Crystal	Space group	Functional	Result
calcium beryllium fluoride (CaBe2F6)	P2	HSE06	mean atomic volume 11.5 Å³ per atom
FeOCl	Pmmn	PBE	maximum atomic magnetic moment μ_max 3.42 μ_B; magnetic polarization J 0.00 T; E(lowest non-FM order) − E(FM) -319 meV per magnetic atom